## indium–lutetium neutral-atom pair in isolation, lowest-energy electronic solution found
scalar-relativistic r2SCAN results
highest occupied molecular orbital (HOMO) energy at r = 2.6 Å: -4.08 eV